First-principles data

Q: What does harmonic transition-state theory on r2SCAN+rVV10//rev-vdW-DF2 give for Si2H6* dissociation to 2 SiH3* on Rh(111) pre-covered with 6.0 Cl atoms/nm² (slab area 1.01 × 10⁻¹⁴ cm² per cell) (remark: the same calculation in rev-vdW-DF2 missed its lab check on clean surfaces' barriers; it may split as it lands; the path may rise further; only an estimate, as no saddle converged; the slab's lower magnetic state isn't used; further bonds break past the saddle)?
A: The log10 of the forward rate constant in s⁻¹ (200 °C) is 11.9, the log10 of the forward rate constant in s⁻¹ (300 °C) is 12.0 and the log10 of the forward rate constant in s⁻¹ (400 °C) is 12.0.

Q: What does harmonic transition-state theory on optB88-vdW//rev-vdW-DF2 give for the reaction CH3O* → HCHO* + H* on Si-terminated hexagonal MoSi2(10-11) (remark: the same calculation in rev-vdW-DF2 missed its lab check on barriers; the surface itself rearranges)?
A: The log10 of the forward rate constant in s⁻¹ (200 °C) is -3.3, the log10 of the forward rate constant in s⁻¹ (300 °C) is -0.5, the log10 of the forward rate constant in s⁻¹ (400 °C) is 1.4 and the log10 of the backward rate constant in s⁻¹ (300 °C, per site at unit coverages) is 1.1.

Task: estimate the harmonic transition-state theory on optB88-vdW//rev-vdW-DF2 result for the reaction AlH2* + CuCl* → AlH2Cl* + Cu* on Cu(111) (remark: the same calculation in rev-vdW-DF2 missed its lab check on barriers; the saddle is only one stage's, and another may be higher; a lower minimum lies just before the saddle; DFT didn't follow the whole path).
Answer: log10 of the forward rate constant in s⁻¹ (200 °C, per site at unit coverages) 13.0, log10 of the forward rate constant in s⁻¹ (300 °C, per site at unit coverages) 13.1 and log10 of the forward rate constant in s⁻¹ (400 °C, per site at unit coverages) 13.1

Q: What does harmonic transition-state theory on RPBE//rev-vdW-DF2 give for Mo(CO)(NO)* → Mo(NO)* + CO* on Mo(110)?
A: The log10 of the forward rate constant in s⁻¹ (200 °C) is 0.4, the log10 of the forward rate constant in s⁻¹ (300 °C) is 2.6 and the log10 of the forward rate constant in s⁻¹ (400 °C) is 4.1.

Q: What does harmonic transition-state theory on rev-vdW-DF2 give for the reaction Co(tmeda)* → Co* + tmeda* on Si-terminated CoSi2(111) precovered with 16.1 Si per nm² (1.12 nm² cell, tmeda: tetramethylethylenediamine) (remark: this method missed its lab check on clean surfaces' barriers)?
A: The log10 of the forward rate constant in s⁻¹ (200 °C) is 3.8, the log10 of the forward rate constant in s⁻¹ (300 °C) is 5.8, the log10 of the forward rate constant in s⁻¹ (400 °C) is 7.2 and the log10 of the backward rate constant in s⁻¹ (300 °C, per site at unit coverages) is 11.4.

Q: What does harmonic transition-state theory on rev-vdW-DF2 give for the fragmentation of surface-bound Ni(CH3C(O)CHC(CH2)O) into adsorbed atomic nickel and adsorbed CH3C(O)CHC(CH2)O on the silicon-terminated NiSi2(111) facet (remark: this method missed its lab check on barriers; the saddle has no imaginary mode on a rigid slab; the surface itself rearranges; the barrier may be too low, as DFT didn't follow the whole path; an earlier saddle may be higher)?
A: The log10 of the forward rate constant in s⁻¹ (200 °C) is 1.7, the log10 of the forward rate constant in s⁻¹ (300 °C) is 3.5, the log10 of the forward rate constant in s⁻¹ (400 °C) is 4.8 and the log10 of the backward rate constant in s⁻¹ (300 °C, per site at unit coverages) is 5.0.

Task: estimate the harmonic transition-state theory on RPBE//rev-vdW-DF2 result for TiH(NH)(a) → Ti(NH)(a) + H(a) on TiN(100)-N/Ti.
Answer: log10 of the forward rate constant in s⁻¹ (200 °C) -2.4, log10 of the forward rate constant in s⁻¹ (300 °C) 0.4, log10 of the forward rate constant in s⁻¹ (400 °C) 2.4 and log10 of the backward rate constant in s⁻¹ (300 °C, per site at unit coverages) 9.7

Task: estimate the harmonic transition-state theory on r2SCAN+rVV10//rev-vdW-DF2 result for Si(CH3)(OH)* → CH3* + SiOH* on W(110) (remark: the same calculation in rev-vdW-DF2 missed its lab check on barriers).
Answer: log10 of the forward rate constant in s⁻¹ (200 °C) 7.6, log10 of the forward rate constant in s⁻¹ (300 °C) 8.6, log10 of the forward rate constant in s⁻¹ (400 °C) 9.3 and log10 of the backward rate constant in s⁻¹ (300 °C, per site at unit coverages) 1.4

Task: estimate the harmonic transition-state theory on r2SCAN+rVV10//rev-vdW-DF2 result for the reaction Ir(acac)3* + O* → Ir(acac)2* + CH3C(O)2CHC(CH3)O* on Ir(211) (acac: acetylacetonate) (remark: the same calculation in rev-vdW-DF2 missed its lab check on barriers; the path may rise further; only an estimate, as no saddle converged; further bonds break past the saddle).
Answer: log10 of the forward rate constant in s⁻¹ (200 °C, per site at unit coverages) -12.1, log10 of the forward rate constant in s⁻¹ (300 °C, per site at unit coverages) -7.8, log10 of the forward rate constant in s⁻¹ (400 °C, per site at unit coverages) -4.8 and log10 of the backward rate constant in s⁻¹ (300 °C, per site at unit coverages) -29.4

Q: What does harmonic transition-state theory on optB88-vdW//rev-vdW-DF2 give for the transfer of CH3 from adsorbed Si(CH3)3(OC(CF3)(CHC(CF3)(O))) to the Ru(0001) surface to leave adsorbed Si(CH3)2(OC(CF3)(CHC(CF3)(O))) (remark: the same calculation in rev-vdW-DF2 missed its lab check on barriers)?
A: The log10 of the forward rate constant in s⁻¹ (200 °C) is 2.6, the log10 of the forward rate constant in s⁻¹ (300 °C) is 4.3, the log10 of the forward rate constant in s⁻¹ (400 °C) is 5.5, the log10 of the backward rate constant in s⁻¹ (300 °C, per site at unit coverages) is 1.2 and the log10 of the reaction probability per collision from the gas (300 °C) is 0.0.

Q: What does harmonic transition-state theory on r2SCAN+rVV10//rev-vdW-DF2 give for *CH3CH2CHC → *CH3CHCHC + *H over Ni(111) (remark: the same calculation in rev-vdW-DF2 missed its lab check on barriers)?
A: The log10 of the forward rate constant in s⁻¹ (200 °C) is 5.3, the log10 of the forward rate constant in s⁻¹ (300 °C) is 6.7, the log10 of the forward rate constant in s⁻¹ (400 °C) is 7.6 and the log10 of the backward rate constant in s⁻¹ (300 °C, per site at unit coverages) is 7.5.

Q: What does harmonic transition-state theory on r2SCAN+rVV10//rev-vdW-DF2 give for the reaction Al(N(CH3)2)(CH3)2* → Al(CH3)2* + N(CH3)2* on Al/Sc-terminated Al3Sc(111) (remark: the same calculation in rev-vdW-DF2 missed its lab check on barriers)?
A: The log10 of the forward rate constant in s⁻¹ (200 °C) is 6.8, the log10 of the forward rate constant in s⁻¹ (300 °C) is 7.9, the log10 of the forward rate constant in s⁻¹ (400 °C) is 8.7, the log10 of the backward rate constant in s⁻¹ (300 °C, per site at unit coverages) is 8.4 and the log10 of the reaction probability per collision from the gas (300 °C) is 0.0.

Task: estimate the harmonic transition-state theory on rev-vdW-DF2 result for CH2CHCH(a) → CHCHCH(a) + H(a) on NiSi(111)-Ni/Si (remark: this method missed its lab check on barriers).
Answer: log10 of the forward rate constant in s⁻¹ (200 °C) 5.8, log10 of the forward rate constant in s⁻¹ (300 °C) 7.1, log10 of the forward rate constant in s⁻¹ (400 °C) 8.0 and log10 of the backward rate constant in s⁻¹ (300 °C, per site at unit coverages) 3.5

Q: What does harmonic transition-state theory on RPBE//rev-vdW-DF2 give for the reaction NH* → H* + N* on Si-terminated MnP-type RhSi(011) (axes b < a < c)?
A: The log10 of the forward rate constant in s⁻¹ (200 °C) is -3.9, the log10 of the forward rate constant in s⁻¹ (300 °C) is -0.9, the log10 of the forward rate constant in s⁻¹ (400 °C) is 1.2 and the log10 of the backward rate constant in s⁻¹ (300 °C, per site at unit coverages) is 3.2.

Q: What does harmonic transition-state theory on RPBE//rev-vdW-DF2 give for the reaction Ni(tmeda)Cl* + AlH(CH3)2Cl* → Ni(tmeda)(CH3)Cl* + AlH(CH3)Cl* on Al/Ni-terminated NiAl(110) (tmeda: tetramethylethylenediamine) (remark: only an estimate, as no saddle converged; further bonds break past the saddle)?
A: The log10 of the forward rate constant in s⁻¹ (200 °C, per site at unit coverages) is -4.0, the log10 of the forward rate constant in s⁻¹ (300 °C, per site at unit coverages) is -1.0 and the log10 of the forward rate constant in s⁻¹ (400 °C, per site at unit coverages) is 1.1.

Q: What does harmonic transition-state theory on r2SCAN+rVV10//rev-vdW-DF2 give for the reaction Ti(N(CH3)2)2Cl2* → Ti(N(CH3)2)Cl2* + N(CH3)2* on Al-terminated Al3Ti(110) (remark: the same calculation in rev-vdW-DF2 missed its lab check on barriers)?
A: The log10 of the forward rate constant in s⁻¹ (200 °C) is 6.4, the log10 of the forward rate constant in s⁻¹ (300 °C) is 7.7, the log10 of the forward rate constant in s⁻¹ (400 °C) is 8.6, the log10 of the backward rate constant in s⁻¹ (300 °C, per site at unit coverages) is 4.7 and the log10 of the reaction probability per collision from the gas (300 °C) is 0.0.

Q: What does harmonic transition-state theory on r2SCAN+rVV10//rev-vdW-DF2 give for CH3N(C)CHCH2(a) → CH3N(C)CHCH(a) + H(a) on CoAl(110)-Al/Co (remark: the same calculation in rev-vdW-DF2 missed its lab check on barriers; the energy of spin polarization is rev-vdW-DF2's; the program warned about an electronic state; the slab's lower magnetic state isn't used)?
A: The log10 of the forward rate constant in s⁻¹ (200 °C) is 10.1, the log10 of the forward rate constant in s⁻¹ (300 °C) is 10.5, the log10 of the forward rate constant in s⁻¹ (400 °C) is 10.8 and the log10 of the backward rate constant in s⁻¹ (300 °C, per site at unit coverages) is -0.1.

Task: estimate the harmonic transition-state theory on RPBE//rev-vdW-DF2 result for adsorbed Si3H8 + adsorbed Br → adsorbed SiH3SiH2SiH2 + adsorbed HBr on Si-terminated Mo3Si(110).
Answer: log10 of the forward rate constant in s⁻¹ (200 °C, per site at unit coverages) 0.7, log10 of the forward rate constant in s⁻¹ (300 °C, per site at unit coverages) 2.7 and log10 of the forward rate constant in s⁻¹ (400 °C, per site at unit coverages) 4.2

Task: estimate the harmonic transition-state theory on RPBE//rev-vdW-DF2 result for *CH2NH → *CHNH + *H over Co(0001).
Answer: log10 of the forward rate constant in s⁻¹ (200 °C) 10.9, log10 of the forward rate constant in s⁻¹ (300 °C) 11.3, log10 of the forward rate constant in s⁻¹ (400 °C) 11.6, log10 of the backward rate constant in s⁻¹ (300 °C, per site at unit coverages) 8.6 and log10 of the reaction probability per collision from the gas (300 °C) -1.6

Q: What does harmonic transition-state theory on optB88-vdW//rev-vdW-DF2 give for SiO* + * → O* + Si* on Al-terminated Al3Ta(110), with * a surface site (remark: the same calculation in rev-vdW-DF2 missed its lab check on barriers)?
A: The log10 of the forward rate constant in s⁻¹ (200 °C) is 12.1, the log10 of the forward rate constant in s⁻¹ (300 °C) is 12.2, the log10 of the forward rate constant in s⁻¹ (400 °C) is 12.3, the log10 of the backward rate constant in s⁻¹ (300 °C, per site at unit coverages) is 9.2 and the log10 of the reaction probability per collision from the gas (300 °C) is 0.0.

Task: estimate the harmonic transition-state theory on optB88-vdW//rev-vdW-DF2 result for NH3(a) → NH2(a) + H(a) on CoSi(100)-Co/Si (remark: the same calculation in rev-vdW-DF2 missed its lab check on barriers).
Answer: log10 of the forward rate constant in s⁻¹ (200 °C) 0.9, log10 of the forward rate constant in s⁻¹ (300 °C) 2.9, log10 of the forward rate constant in s⁻¹ (400 °C) 4.3, log10 of the backward rate constant in s⁻¹ (300 °C, per site at unit coverages) 3.0 and log10 of the reaction probability per collision from the gas (300 °C) -3.1

Q: What does harmonic transition-state theory on RPBE//rev-vdW-DF2 give for F loss from SiClF2* to give SiClF* and F* on Si-terminated C49-TiSi2(021) (a axis shortest, b axis longest)?
A: The log10 of the forward rate constant in s⁻¹ (200 °C) is 4.5, the log10 of the forward rate constant in s⁻¹ (300 °C) is 5.9, the log10 of the forward rate constant in s⁻¹ (400 °C) is 6.9 and the log10 of the backward rate constant in s⁻¹ (300 °C, per site at unit coverages) is 6.9.

Task: estimate the harmonic transition-state theory on optB88-vdW//rev-vdW-DF2 result for the reaction CH3CH* → CH3C* + H* on Si-terminated ZrSi2(021) (axes c < a < b) (remark: the same calculation in rev-vdW-DF2 missed its lab check on barriers).
Answer: log10 of the forward rate constant in s⁻¹ (200 °C) 5.7, log10 of the forward rate constant in s⁻¹ (300 °C) 7.0, log10 of the forward rate constant in s⁻¹ (400 °C) 7.9 and log10 of the backward rate constant in s⁻¹ (300 °C, per site at unit coverages) 3.9

Task: estimate the harmonic transition-state theory on rev-vdW-DF2 result for the reaction Al(CH3)2Cl* + CuCl* → Al(CH3)2Cl2* + Cu* on the Al-terminated θ-CuAl2(001) surface (remark: this method missed its lab check on barriers; further bonds break past the saddle).
Answer: log10 of the forward rate constant in s⁻¹ (200 °C, per site at unit coverages) 6.3, log10 of the forward rate constant in s⁻¹ (300 °C, per site at unit coverages) 7.3 and log10 of the forward rate constant in s⁻¹ (400 °C, per site at unit coverages) 8.0